Computed values

Calculations on high-Σ asymmetric grain boundary in fcc Cu (Σ75, 52.2°, planes (3 4̄ 0)/(2 1̄1 10)) with interstitial H (site ranked 1 of 151 from the most stable by a learned potential, 1.04 solute atoms per nm²) with RPBE (remark: not checked against measurements; may depend on the cell's size) yield a binding energy relative to the solute's most stable bulk Cu site, negative when bound of -0.24 eV.